Within mBEEF, tetragonal Ge4 Ir5 Ru1 Ta2 in I4/mmm is found to have a density of states N(E) averaged over approximately E_F ± 0.4 eV of 0.414 states/eV per atom.
Ag2ClI in P3m1 was studied in r²SCAN, where its heat of formation equals -0.48 eV/atom.
Within GGA-PBEsol, CrAu2 in I4/mmm (+2.4% uniaxial strain along [001], other dimensions held) is found to have a total magnetic moment per atom of 0.00 Bohr magnetons per atom.
Within r²SCAN, tetragonal In2 Sn1 Ti5 in I4/mmm is found to have a length of lattice vector a of 4.163 Å, a cell length c of 17.06 Å, a mass density of 6.602 g/cm3 and an average distance from each atom to its closest neighbor of 2.934 Å.
Within r²SCAN, NaBaLaBr6 in P3 is found to have a computed direct gap E_g,dir of 3.595 eV.
hexagonal S1 Sc2 in P6_3mc (at a pressure of 3 GPa) was studied in HSE, where its computed E_g equals 0.00 eV.
rhombohedral Co3 Nb2 Ru1 in R-3m ((0001) in-plane biaxial strain of +3%) was studied in r²SCAN, where its length of lattice vector a equals 4.911 Å, its cell length c equals 11.74 Å, its mass density equals 9.418 g/cm3, its average distance from each atom to its closest neighbor equals 2.555 Å, its distance from niobium to the closest atom in its first coordination shell equals 2.833 Å and its maximum first-shell Nb–neighbour separation r_max equals 3.004 Å.
Within MACE-MPA-0 (machine-learned potential), rhombohedral Ag1 Au1 In1 Ni2 in R3m is found to have a compression modulus of 100 GPa.
Hf3Mo2Se9Te in P3m1 (at 0.5 GPa) was studied in r2SCAN+rVV10, where its mean atomic volume equals 23.4 Å³/atom.
Within optB88-vdW, WPtGe in Pnma is found to have a density of states N(E) averaged over approximately E_F ± 0.4 eV of 0.628 states/eV per atom.
C2H6Hg2O6S2 in C2/c was studied in LDA, where its direction-averaged hole mass m_h (harmonic mean) equals 2.048 m0.
tetragonal Cu2 Na1 Te4 V1 in P-42m was studied in MACE-MPA-0 (machine-learned potential), where its mean atomic volume equals 34.3 Å³/atom.
Cs2CdTiO4 in I-4 was studied in LDA (remark: doubtful), where its direction-averaged hole mass m_h (harmonic mean) equals 2.296 m0.
Pb3CdSeTe3 in Cm was studied in PET-OMat-S (machine-learned potential), where its lowest zone-center optical phonon frequency (negative if imaginary) equals 37.80 1/cm.
Within rVV10, monoclinic CH3Cl in P2_1/c (remark: doubtful) is found to have a length of lattice vector a of 4.120 Å.
trigonal Sb4 Se7 Sn1 in P-3m1 was studied in BEEF-vdW, where its computed E_g equals 0.37 eV.
Within GGA-PBEsol, monoclinic F5 Mn1 Sc1 in C2/c (remark: doubtful) is found to have a direction-averaged hole mass m_h (harmonic mean) of 2.249 m0.
Tl3SeO4F in I4/mcm was studied in SevenNet-l3i5 (machine-learned potential), where its mean atomic volume equals 19.9 Å³/atom.
trigonal Ca2 H2 O3 in P-3m1 (+1.6% [11-20] uniaxial strain, lateral dimensions fixed) was studied in GLLB-SC, where its m_e* equals 0.58 m0.
Within r²SCAN, tetragonal ordered W0.5Mo0.5O3 in P4/mmm (at a pressure of 5 GPa) is found to have a mean atomic volume of 13.5 Å³/atom.
Within GGA-PBEsol, ZrCu2Sn in P63/mmc (-3.6% biaxial strain in the (0001) plane) is found to have a density of states N(E) averaged over approximately E_F ± 0.2 eV of 0.181 states/eV per atom, an E_strain of 39.70 meV/atom and a mean in-plane normal stress in the tension-positive convention of -10.91 GPa.
Within HSE, rhombohedral Ca1 Ge2 P2 in R-3m is found to have a computed E_g of 0.00 eV.
Within r²SCAN, monoclinic ordered AuAlSe0.5S1.5 in C2 (lattice parameters set to Ag2Al2SeS3 values) is found to have a compression modulus of 34 GPa.
Within MVS, Ba5Sb2OTe in P4/mmm is found to have a m_e* of 0.29 m0.